DFT results

## SiMe3(NHSiMe3) adsorbed on bare RuO2(110), coverage 0.85 × 10¹⁴ cm⁻², molecular state
rev-vdW-DF2 results
shortest bond from adsorbate N to surface Ru: 2.38 Å

## single Cs atom on freestanding 1T-PtSe2 monolayer with one Se vacancy in the top Se layer, at the saddle point for penetration through the sheet
r2SCAN+rVV10 results
deformation energy of the sheet: 5.41 eV

## WO(CH3)Cl3* dissociation into WOCl3* and CH3* on W(110)
r2SCAN+rVV10//rev-vdW-DF2 results
remark: the same calculation in rev-vdW-DF2 missed its lab check; no saddle, as the path falls straight to the products; further bonds break past the saddle
energy of the proposed path's top above the adsorbed reactant: 0.11 eV

## fcc Cu(111)/TiC(001)/fcc Cu(111) junction with 4 atomic layers of rock-salt TiC, bottom-to-top order, 5:3:5 commensurate interface supercell (surface cells per layer), max. strain 1.8%, layer-to-layer twist of close-packed rows 14°, then 14°, top and bottom electrodes aligned
RPBE results
remark: the same calculation in r2SCAN missed its lab check; an idealized interface
work of adhesion (between the TiC and the upper Cu): 1.50 J/m²

## c-indium oxide, Ca_In, charge 0, spin 1/2, on the In site with 6 O at a mean 2.18 Å, about C1 symmetry, nucleus: O with 4 In at 2.12 to 2.25 Å, 2.71 Å from the atom with the most spin
r2SCAN on HSE06 geometries results
remark: a lower, rearranged state exists; in a test radical the isotropic part was over 25% off the all-electron value
isotropic ¹⁷O hyperfine coupling a: -12.0 MHz
axial ¹⁷O hyperfine coupling b (A∥ = a + 2b): -18.1 MHz

## nickel monoaluminide (NiAl) (space group No. 221), vacancy-mediated migration of Hf, occupying the Al lattice site, associated with a missing Al atom
PBEsol on r2SCAN geometries results
remark: the same calculation in r2SCAN missed its lab check; an upper bound
activation energy of diffusion at a fixed vacancy concentration: 1.71 eV

## ionizing electron collision that splits a free CdH molecule to give H + Cd⁺ + 2e
CCSD(T)//ωB97X-D3(BJ) results
remark: not checked against measurements
thermochemical threshold energy at 0 K: 9.62 eV

## (3 NH2 + 1 NH3) per 4 top Al atoms on AlN(0001), reaction RuCpEt(CO)2 → Ru(C5H5)Et(CO)* + CO (RuCpEt(CO)2 = dicarbonyl(cyclopentadienyl)(ethyl)ruthenium), 1.00 nm² of surface per supercell
r2SCAN+rVV10 results
remark: the polar slab has an unscreened field
Ru-N distance at the transition state (a bond that the reaction forms): 3.21 Å
Ru-C distance at the transition state (a bond that the reaction breaks): 2.85 Å
lower bound on the transition state's imaginary frequency: 70 cm-1
zero-point correction to the transition-state energy (relative to the separated reactants): -0.08 eV

## tantalum (Ta) (space group No. 229), [211] tensile deformation with full transverse and shear relaxation
RPBE results
true tensile stress (at 1% tensile strain): 1.67 GPa
true tensile stress (at 2.5% tensile strain): 4.18 GPa
true tensile stress (at 5% tensile strain): 8.03 GPa
true tensile stress (at 7.5% tensile strain): 10.8 GPa
true tensile stress (at 10% tensile strain): 12.0 GPa
true tensile stress (at 12.5% tensile strain): 13.0 GPa

## the reaction CH2CHCHCH2* → CH2CHCHCH* + H* on N/Ti-terminated TiN(100)
rev-vdW-DF2 results
remark: this method missed its lab check
activation barrier from the adsorbed reactant: 1.93 eV
energy of the transition state relative to the gas-phase reactant: 0.83 eV

## amorphous SiO2 with 4.1 OH groups/nm², C atom (in C4H11O2Si; bonded to 2 H, C and Si) of the adsorbed product of the step O-Si(nPr)(OMe)2* + H2O → O-Si(nPr)(OH)(OMe)* + MeOH (earlier: Si(nPr)(OMe)3 binds at O-H and loses OMe as MeOH), surface coverage 0.69 nm⁻²
r2SCAN ΔSCF on r2SCAN+rVV10 geometries results
remark: its lab check passed, but had no case like this; one small patch, and a learned potential made the glass; the surface is metastable, as it has a lower form; the product may have lower forms
core-level C 1s binding energy (from the vacuum level of the adsorbate-free surface, calibrated to one measured line): 289.63 eV

## Al_Ga+F near the a-SiO2/a-InGaZnO4 interface (model 2), a-InGaZnO4 side of interface 1, d = 2.3 Å
TASK results
remark: one site in one model; the glass itself may hold the carrier; includes a wider rearrangement of the stack; its depth differs with its charge; the same calculation in HSE06 missed its lab check
transition level above valence band of amorphous InGaZnO4 (+2/+1): 0.21 eV